Simulation summary

Task: estimate the HSE06 on r2SCAN geometries result for an O atom (bonded to 1 Ga and 3 Zn; 3.26 Å from the defect) at interstitial H (charge +1; as a hydroxyl; nearest metals Zn at 2.3 Å, Zn at 2.4 Å, Ga at 2.6 Å, Zn at 2.7 Å and Zn at 3.1 Å) in amorphous Ga-Zn oxide (Ga:Zn = 1:2) (remark: such values missed their lab check; a learned potential made the glass; includes a lasting rearrangement of the glass).
Answer: C_Q(¹⁷O) 3.20 MHz

Q: What does r2SCAN give for a dangling Si bond with mixed Si2O back-bonding and added H, near the interface of Hf0.5Zr0.5O2/SiO2 on Si(001) (0.6 Å into the silicon from its upper (001) interface with SiO2 (interface 1)) (remark: one site in one model; a lower structure may be missing; the same calculation in HSE06 missed its lab check)?
A: The binding energy of H relative to a free H atom (positive if bound), charge state 0 before and after binding is 3.55 eV, the hydrogen binding energy referenced to the free atom for a Fermi level at the silicon valence band edge (positive when bound) is 3.43 eV, the binding energy relative to an isolated H atom with the Fermi level at Si midgap (positive = bound) is 3.55 eV and the binding energy E_b with respect to a free H atom (E_F at the Si CBM, E_b > 0 if bound) is 3.55 eV.

Q: What does DD-r2SCAN give for a vacancy–H defect pair (v_{C}–H_{i}) in 4H-silicon carbide (C_h site, net magnetic moment 1 μB at q = +2 and 0 μB at q = +1, not the lowest-energy form but a metastable one at q = +1) (remark: one charge is never the lowest (negative U); such values missed their lab check)?
A: The vertical optical emission energy, conduction band to defect, charge +2 before capture is 1.85 eV, the vertical photoionization energy for electron emission from charge state +1 is 3.21 eV, the vertical emission energy for radiative capture of a hole by the defect in charge state +1 is 0.29 eV and the E_abs for hole photoemission to the valence band from q = +2 (vertical) is 1.65 eV.

Task: estimate the HISS result for interstitial oxygen close to the interface of a-HfO2 on 1L WSe2 (0.2 Å into the monolayer WSe2 from interface 1, bonded to 1 Hf + 1 Se at charge 0, bonded to 3 Hf at charge -2) (remark: one site in one model; the defect moves or rebonds away from this site; its depth differs with its charge; the same calculation in HSE06 missed its lab check).
Answer: trap energy above the valence band of 1L WSe2, 0/-2 transition 0.00 eV

Q: What does HSE06 ΔSCF on r2SCAN geometries give for an O atom (neighbours Ga at 1.85 Å (which has 4 O), Ga at 1.86 Å (4 O), Zn at 2.10 Å (3 O); 3.36 Å from the defect) at an O vacancy (charge 0; the missing O was bonded to 2 Ga and 1 Zn; nearest metals Ga at 1.6 Å, Zn at 1.7 Å, Ga at 2.8 Å, Zn at 3.0 Å and Ga at 3.2 Å) in amorphous Ga-Zn oxide (Ga:Zn = 1:1) (remark: not checked against measurements; a learned potential made the glass)?
A: The O 1s BE shift vs. mean O BE of the defect-free film is -0.45 eV.

Q: What does B2GP-PLYP-D3(BJ)//ωB97X-D3(BJ) give for the gas-phase ion-pair formation e⁻ + PtF(acac) → Pt(acac)⁺ + F⁻ + e⁻ (acac: acetylacetonato) (remark: not checked against measurements)?
A: The thermochemical threshold E_th(0 K) is 8.03 eV.

Task: estimate the ωB97M-V/C-PCM//B3LYP-D4 result for the aqueous Si(OH)2F-OSiH3 + HF reaction (Si–O cleavage, SiO2 cluster model) (4 additional explicit H₂O, etchant at 1 mol L⁻¹, associative reaction path) (remark: this method missed its lab check).
Answer: Gibbs free energy barrier at 25 °C (largest rise from the reactants or any preceding minimum) 49.6 kJ mol⁻¹ and log10 of the Eyring rate constant per bond (s⁻¹) at 25 °C and 1 M etchant 4.1

Task: estimate the HSE06 result for HfO2 with the monoclinic P21/c structure and dual cation substitution by Ca (6.25%) and Ta (12.5%) (0 GPa, Hf26Ta4Ca2O64 quasirandom supercell, single configuration) (remark: not checked against measurements).
Answer: theoretical band gap E_g (counting any defect levels) 5.21 eV

Q: What does PBEsol at r2SCAN's lattice give for a Sn–H defect pair (Sn_{In}–H_{i}) in CuAu-I ordered InGaAs2 in P-4m2, no. 115 (In and Ga in alternate (001) planes (the real alloy is mostly random), charge 0, Cs symmetry, local vibrational mode: the 3rd highest of 3, a bend or wag of H across its bond to Sn)?
A: The ω_harm (64-site cell, 1 k-point) is 607 cm-1.

Task: estimate the DD-PBE0 on HSE06 geometries result for Pt on Zr's site in monoclinic ZrO2 in P21/c (charge +2, spin 1, about C1 symmetry, nucleus: O with 3 Zr at 2.05 to 2.20 Å, 2.76 Å from the atom with the most spin) (remark: a lower, rearranged state exists; the sign means little, as η is near 1).
Answer: oxygen-17 quadrupole coupling constant (QCC) 1.15 MHz

Q: What does PBE0-D3(BJ)/SMD//B3LYP-D4 give for the aqueous AlCl2(H2O)-AsH2 + H3PO4 reaction (Al–As cleavage, AlAs cluster model) (3 further explicit waters, etchant at 1 mol/L, a second alternative to the lowest path found, a path on which the metal first binds the new group) (remark: this method missed its lab check; the metal has fewer neighbors than in many solids, so may react far more easily than its film; the metal may hold too few waters; ωB97M-V's barriers on metals are below measured ones)?
A: The Gibbs free energy barrier at 25 °C (largest rise from the reactants or any preceding minimum) is 33.2 kJ mol⁻¹.

Q: What does transition-state theory on r2SCAN+rVV10 give for a single Al adatom at a densely packed step edge of Au(100) (remark: this method missed its lab check on barriers; the prefactor is assumed, and may be tenfold off)?
A: The Γ_ex per path for step descent at 25 °C is 1e+06 s⁻¹, the Γ_ex per path for step descent at 100 °C is 2.4e+07 s⁻¹, the Γ_ex per path for step descent at 250 °C is 9.1e+08 s⁻¹ and the Γ_ex per path for step descent at 400 °C is 6.9e+09 s⁻¹.

Q: What does HSE06 ΔSCF on r2SCAN geometries give for Cu on Zn's site next to Ga on Zn's site in wurtzite ZnO in P63mc (charge 0, atom: Ga with 4 O at 1.83 to 1.89 Å, part of the defect) (remark: such values missed their lab check, which had only other elements)?
A: The Ga 2p BE shift referenced to the gallium-on-zinc defect with charge +1 is -0.63 eV.

Task: estimate the PBE0-D3(BJ)/SMD//B3LYP-D4 result for Si–N bond cleavage in the silicon nitride cluster model Si(NH2)(OH)2-N(SiH3)2 by HF with HCl in aqueous solution (associative mechanism, 3 additional explicit waters, preformed etchant complex at 1 mol/L) (remark: this method missed its lab check; probably overstates the barrier, as another protonated group would leave first; ωB97M-V's Si-N barriers are far below those from measured etch rates).
Answer: Gibbs free energy barrier at 25 °C (largest rise from the reactants or any preceding minimum) 26.4 kJ mol⁻¹ and log₁₀(k_TST/s⁻¹) per bond (25 °C, [preassociated etchant] = 1 M) 8.2

Q: What does r2SCAN give for an In atom (bonded to 5 O; to 4 O without the defect; 3.18 Å from the defect) at an O vacancy (charge +2; the missing O was bonded to 3 In; nearest metals In at 2.3 Å, In at 2.5 Å, In at 3.2 Å, In at 3.6 Å and In at 3.7 Å) in amorphous ternary oxide containing indium and zinc in a mole ratio of 5 to 1 (remark: not checked against measurements; a learned potential made the glass; includes a lasting rearrangement of the glass; without the cell's charged background, about 0.2 eV higher per unit of positive charge; with the core hole its sign may differ)?
A: The initial-state In 1s core-level shift (CLS) from the mean In binding energy in the defect-free film is 0.32 eV and the In 1s binding energy shift without final-state effects, relative to the same atom in the absence of the defect is 0.13 eV.

Q: What does r2SCAN+rVV10//rev-vdW-DF2 give for atomic Zn on Zn-precovered Mo(110) (14.3 Zn/nm²) (A = 1.75 nm²) (remark: the same calculation in rev-vdW-DF2 missed its lab check on clean surfaces)?
A: The E_ad (negative = bound) is -1.06 eV.

Task: estimate the DD-r2SCAN result for a Ge–Mg defect pair (Ge_{C}–Mg_{C}) in carbon in Fd-3m, no. 227 (net magnetization 1 μB (q = -1), 0 μB (q = -2)) (remark: it has rearranged away from the named sites; the pair isn't bound at some charges; such barriers missed their lab check, and real ones can be far lower).
Answer: classical activation energy for electron capture at charge -1, from the CC diagram 0.00 eV and Marcus electron-capture barrier, q = -1 0.01 eV

Q: What does HISS give for a vacancy–H defect pair (v_{Ga}–H_{i}) in beta-gallium oxide in C2/m, no. 12 (4-fold O-coordinated Ga site, mean distance 1.84 Å, total magnetic moment 1 μB for q = -1 and 0 μB for q = -2, metastable configuration for q = -1) (remark: such values missed their lab check)?
A: The E_rel (q = -1, from the q = -2 geometry) is 1.43 eV, the mean number of phonons emitted (Huang–Rhys factor) on relaxing in charge state -1 from the charge -2 geometry is 35, the ħΩ (charge -1, -1/-2 configuration coordinate) is 36 meV, the E_rel (q = -2, from the q = -1 geometry) is 1.53 eV, the mean number of phonons emitted (Huang–Rhys factor) on relaxing in charge state -2 from the charge -1 geometry is 34 and the ħΩ (charge -2, -1/-2 configuration coordinate) is 40 meV.

Q: What does r2SCAN ΔSCF on r2SCAN+rVV10 geometries give for a Cl atom (bonded to Mo; one of 4 alike) of intact adsorbed MoOCl4 on fluorinated m-HfO2(-111) at a coverage of 18.3 F atoms nm⁻² (coverage = 0.76/nm2) (remark: its lab check passed, but had no case like this; the surface is metastable, as it has a lower form)?
A: The Cl 2p3/2 core ionization energy (relative to the vacuum level of the surface with no adsorbate, calibrated using one experimental peak) is 204.63 eV.

Q: What does r2SCAN give for a recoiling Sb atom in GaSb in F-43m (bonded to 4 Ga, 144-atom cell at 0 K, kicked about 3° off [-1-1-1], 3° from pointing at a bonded neighbour, on a line that passes 0.1 Å from the Ga atom 2.6 Å ahead, one trajectory after a recoil of 8.29 eV) (remark: not checked against measurements)?
A: The stored defect energy after relaxation is 4.07 eV.

Q: What does r2SCAN with semicore states give for an O atom (bonded to 3 In and 1 Ga at 1.86 to 2.35 Å) in a-In–Ga–Zn–O with cation ratio In:Ga:Zn = 3:1:1 (pristine structure from quench run 7) (remark: such values missed their lab check; a learned potential made the glass)?
A: The C_Q(¹⁷O) is -2.58 MHz.

Q: What does PBEsol give for wurtzite AlN with Be on 8.33% of the cation sites and Hf on 8.33% of the cation sites (stress-free, one quasi-random Al40Be4Hf4N48 cell, lowest unconstrained path found for polarization reversal in 48 formula units) (remark: not checked against measurements)?
A: The barrier height for polarization switching is 74.3 meV per formula unit.

Task: estimate the LAK on r2SCAN geometries result for Si:O (Fd-3m, [O] = 7.7×10²⁰ cm⁻³, 1.56% of Si sites) (periodic neutral dopants on C_2v sites, pristine r2SCAN cell, no SOC) (remark: not checked against measurements).
Answer: change in energy with doping of the lowest level arising from valence band edge splitting -0.143 eV, spectral weight carried by the lowest component of the split valence band maximum 53 %, dopant-induced energy shift of the second-lowest-lying state split from the valence-band edge 0.044 eV, Bloch spectral weight of the second level of the split VBM in order of increasing energy 30 %, shift on doping of the third-lowest level of the split valence band edge 0.901 eV and spectral weight of the third-lowest VBM-derived level 9 %

Q: What does RPBE + harmonic transition-state theory on rescaled rev-vdW-DF2 geometries and vibrations give for nitrogen diffusion from below toward the Ru(10-10) surface (most weakly bound atom of a 4.3 atoms/nm² N adlayer (3 per cell), the rest remaining adsorbed, from its most stable site at a depth of 2.15–4.3 Å to its most stable subsurface site within 2.15 Å of the surface) (remark: not checked against measurements)?
A: The common logarithm of the first-order rate constant (s⁻¹) at 200 °C is -0.2, the common logarithm of the first-order rate constant (s⁻¹) at 300 °C is 2.1 and the common logarithm of the first-order rate constant (s⁻¹) at 400 °C is 3.7.

Task: estimate the transition-state theory on RPBE//r2SCAN+rVV10 result for the etch step (*O)2(*S)SiF + H(g) → (*O)2SiHF + *S• (H• breaking the Si-S back bond, from the Si side; S in place of one of the site's O neighbours) on α-cristobalite SiO2(101) with 4.9 single silanols per nm² (1.63 nm² cell) (remark: r2SCAN+rVV10 missed its lab check on barriers; a lower path may exist; semilocal DFT tends to lower or remove radicals' barriers).
Answer: log10(r/s⁻¹) for barrier crossing per vacant site from the gas at 1 Torr and 25 °C -5.5, log10(r/s⁻¹) for barrier crossing per vacant site from the gas at 1 Torr and 250 °C -1.1 and log10(r/s⁻¹) for barrier crossing per vacant site from the gas at 1 Torr and 600 °C 1.1

Q: What does rev-vdW-DF2 give for the reaction Rh(C2H4)2(acac)* + H* → Rh(C2H4)2* + Hacac* on Rh(111) precovered with 10.2 H per nm² (1.57 nm² cell, Hacac: acetylacetone (enol), acac: acetylacetonate) (remark: this method missed its lab check on clean surfaces' barriers; only an estimate, as no saddle converged; the clean surface's cell may differ in width; the clean surface's value is doubtful)?
A: The change in transition-state energy from the clean surface, with both energies relative to the gas is 0.55 eV.

Task: estimate the ωB97X-D3(BJ) result for the reactant complex of the gas-phase ligand exchange Sb(N(CH3)2)3 + Zn(C2H5)2 → Sb(N(CH3)2)2(C2H5) + Zn(N(CH3)2)(C2H5) (2S+1 = 1).
Answer: Sb-N internuclear distance for the bond broken in going from reactants to products 2.04 Å, Mayer bond order for the antimony–nitrogen bond that undergoes cleavage in the reaction 0.79, Zn-C internuclear distance for the bond broken in going from reactants to products 2.01 Å, Mayer bond order for the zinc–carbon bond that undergoes cleavage in the reaction 0.97, Sb–C separation for the bond created by the reaction 3.52 Å and MBO(Sb–C) for the bond formed during the reaction 0.03

Task: estimate the harmonic transition-state theory on RPBE//rev-vdW-DF2 result for the reaction TiCl4* + H* → TiCl3* + HCl* on Al-terminated γ-TiAl(110) precovered with 8.8 H per nm² (A = 1.37 nm²) (remark: the barrier may be too high, as the path starts above the reactants' lowest state; the layer rearranges into a higher form than its reference, and a lower one may exist; only an estimate, as no saddle converged; may be too fast, as any rise to the separated fragments isn't counted).
Answer: common logarithm of the rate constant of the forward reaction in s⁻¹ per site, at 200 °C and unit coverages -12.5, common logarithm of the rate constant of the forward reaction in s⁻¹ per site, at 300 °C and unit coverages -7.8 and common logarithm of the rate constant of the forward reaction in s⁻¹ per site, at 400 °C and unit coverages -4.5

Q: What does LAK on r2SCAN geometries give for an In atom (bonded to 6 O at 2.09 to 2.24 Å) in a-In–Ga–Zn–O with cation ratio In:Ga:Zn = 4:1:1 (pristine structure from quench run 6) (remark: such values missed their lab check, which had only other elements; a learned potential made the glass)?
A: The ¹¹⁵In NQCC (C_Q) is 76 MHz.

Task: estimate the HSE06 result for substitutional Zn on the Al site in Ga7AlAs8 in F-43m, no. 216 (alloy with an ordered atomic arrangement).
Answer: minimum Zn–As interatomic distance in charge state -1 2.44 Å and off-center displacement of Zn (charge state -1) 0.00 Å

Task: estimate the HSE06 result for a Li–Ti defect pair (Li_{Mg}–Ti_{Mg}) in B1 magnesium oxide (ground-state structure at each charge state q) (remark: the supercell may bias an open shell's anisotropy; not checked against measurements).
Answer: minimum dE_f/dε over defect orientations for biaxial tensile strain in the (001) plane, charge state 0 -30 meV/%, largest (most positive or least negative) strain derivative of the formation energy among defect orientations, (001) biaxial tension, q = 0 7 meV/%, lowest slope of formation energy vs. tensile strain among defect orientations, uniaxial stress along [110], charge 0 -15 meV/% and dE_f/dε for uniaxial stress ∥ [110] (ε > 0 in tension, q = 0, max. over orientations) 3 meV/%

Task: estimate the PBEsol on rescaled r2SCAN geometries result for an unsupported nanowire of diameter 0.47 nm with its axis along [100], made of ScAl in Pm-3m, no. 221 (Al2Sc per period, 3 atoms in total) (remark: the relaxation wasn't fully converged).
Answer: density of states at the Fermi level 1.21 states/(eV atom)